Formula  Symmetry  Method  E_f [eV atom⁻¹]
Ca4BeSi2N6  Fddd, #70  r2SCAN meta-GGA  -1.24